DFT results

Crystal, System, Theory, Remark, Passivation energy ΔE_pass w.r.t. molecular F2 at EF − E_VBM = Eg/2 in Si0.5Ge0.5 (< 0 if exothermic) [eV], "HF-based passivation reaction energy with 1/2 H2 by-product (negative if exothermic), Fermi energy at mid-gap of Si0.5Ge0.5 [eV]"
regular Si–Si bond with an extra F near the interface of SiO2 on Si0.5Ge0.5(001) at its own relaxed lattice constant, at a depth of 0.7 Å in the Si0.5Ge0.5 from interface 2, HISS, one site in one model; not checked against measurements, -3.04, 0.00